{"formula": "PtS3SeTe", "sg": "P-1, No. 2", "xc": "B1WC", "remark": "doubtful: it includes the strain energy of another functional's geometry", "mixing enthalpy with respect to C2/m PtTeSe4 and C2/m PtTeS4 [meV/atom]": -1.001}
{"formula": "D022 vanadium trialuminide", "sg": "I4/mmm, No. 139", "case": "Ag_V, on 1 of 9 sublattice sites", "xc": "PBEsol", "energy of substitution [eV]": 1.81}
{"formula": "ZnAs2", "sg": "P21/c", "xc": "HSE06", "minimum nearest-neighbour distance [Å]": 2.412}
{"formula": "Al2As2Ga4NP3", "sg": "Pm, No. 6", "xc": "mTASK", "average electron effective mass [m_0]": 0.13}
{"formula": "Fe2NiSe4(001) surface", "sg": "C2/m, No. 12", "case": "10.4 Å thick layer", "xc": "PBEsol", "near-Fermi-level density of states (DOS, window half-width ≈ 0.2 eV) [states/eV per atom]": 0.918, "spin polarization around the Fermi energy [%]": -19.79, "maximum site-projected spin moment [μ_B]": 2.099}
{"formula": "C2N2Nb3Ta", "sg": "P-6m2, No. 187", "case": "neutral V_Nb (next to 3 C and 3 N), 32-site supercell", "xc": "HSE06", "near-Fermi-level density of states (DOS, window half-width ≈ 0.4 eV) [states/eV per atom]": 0.246}
{"formula": "BrSbTe", "sg": "P3m1, No. 156", "case": "two-dimensional structure, 2-layer slab", "xc": "LAK", "hole eff. mass (directional harmonic avg.) [m_0]": 0.837}
{"formula": "La2C2O", "sg": "C2/c", "case": "(010) surface, 8.6 Å film", "xc": "SevenNet-l3i5 (machine-learned potential)", "surface energy σ [J/m2]": 0.64}
{"formula": "CoFe3NbZr", "sg": "R3m, No. 160", "xc": "r2SCAN", "remark": "not the ground state; doubtful", "maximum site-projected spin moment [μ_B]": 2.131}
{"formula": "LaAuIn5", "sg": "P4/mmm", "case": "Pb substituting for In (12-fold site), 1 in 20", "xc": "PBEsol", "near-Fermi-level density of states (DOS, window half-width ≈ 0.4 eV) [states/eV per atom]": 0.454}
{"formula": "NbSe2Cl2", "sg": "P-1", "case": "sheet, 1 layer", "xc": "rVV10", "ionization potential (IP) [eV]": 5.40}
{"formula": "CrRh3", "case": "(100) film, about 8 Å thick, with Pt for the outermost Cr", "xc": "r2SCAN", "calculated energy band gap [eV]": 0.00}
{"formula": "In3Al2N3As2", "sg": "Cm", "case": "neutral N vacancy (site 2 of 3), 30-atom cell, from the pure elements", "xc": "r2SCAN", "formation energy [eV]": 2.36}
{"formula": "TiCoAl2", "sg": "R3m", "case": "(11-20) surface, 8.5 Å film", "xc": "EAM (force field)", "surface energy σ [J/m2]": 1.32}
{"formula": "Cd8SSe7", "sg": "P3m1, No. 156", "case": "Zn_Cd (site 7 of 8), on 1 of 24 sublattice sites", "xc": "DD-RSH-CAM+SOC", "calculated widest gap in the density of states around E_F [eV]": 1.859, "calculated HOMO-LUMO gap [eV]": 1.859}
{"formula": "FeGe5N6O3", "sg": "P1, No. 1", "case": "pair in the close arrangement", "xc": "r2SCAN", "remark": "doubtful", "calculated widest gap in the density of states around E_F [eV]": 0.432}